Formula; Symmetry; Case; Theory; Remark; Substitutional energy [eV]
theta-Al2O3; -; substitutional Mo on the Al site (6-fold site), 1-in-12 replacement; hybrid DFT (HSE06); -; 4.41
Pt3Se4Te2; R3; substitutional Br on the Te site (site 2 of 2), 1-in-8 replacement; DFT-LDA; doubtful: it includes the strain energy of another functional's geometry; -0.02
ZrGaAl2; I4/mmm; substitutional Zn on the Ga site, 1-in-9 replacement; DFT (r2SCAN); doubtful; 0.72
SeS2; P1; substitutional Ga on the Se site (site 1 of 2), 1-in-12 replacement; HSE06+D3(BJ); doubtful: it includes the strain energy of another functional's geometry; 0.28